indium gallium yttrium nitride In₂GaYN₄ (space group Pm), under uniaxial strain of +2% in the [001] direction; SevenNet-l3i5 (machine-learned potential); strain energy per atom 2.485 meV per atom; axial stress under uniaxial loading (tensile positive) 2.615 GPa
Mo3InTe3 (space group P63/m), -3% biaxial strain in the (0001) plane; DFT (LDA); cell volume per atom 22.6 Å³ per atom
molybdenum niobium nitride MoNbN₂ (space group I4₁/amd); DFT-r2SCAN; density of states N(E) averaged over approximately E_F ± 0.2 eV 0.566 states/eV per atom
T-phase BiFeO₃ (space group P4mm); DFT-PBE (remark: not the ground state); net magnetization 1.00 μB/atom; vs experiment: BiFeO3 (perovskite): saturation moment per atom = 0.01 μB (in a saturating field, 5 K, weak ferromagnetism of canted antiferromagnet, epitaxial film, SQUID magnetometry)